Computed values

When the hydrogen–tungsten complex (Hᵢ–W_Hf) in baddeleyite-type hafnium(IV) oxide (0 charge state, S = 1/2, symmetry close to C1) is calculated with HSE06, the total spin population on the H atoms is 0.00 electrons, the total spin population on the Hf atoms is 0.03 electrons, the total spin population on the O atoms is 0.19 electrons and the total spin population on the W atoms is 0.78 electrons.